Computed values

| formula | space group | system | method | calculated band gap [eV] | observed |
|---|---|---|---|---|---|
| ordered AlSe₀.₂₅S₀.₇₅ | P3m1 | on the lattice of Ga4SeS3 | HSE06@PBE | 1.85 | - |
| GeS₂ | Ibam | +2.4% biaxial strain in the (001) plane | HSE06+D3(BJ) | 3.20 | unstrained GeS2 (phase not stated): band gap 3.4 eV |